tetragonal CuRuHfSi2 (No. 119); SCAN; N(E) within ~0.2 eV of E_F: 0.627 states/eV per atom
TiNb2Si2 (P4/mbm); WC; N(E) within ~0.2 eV of E_F: 0.289 states/eV per atom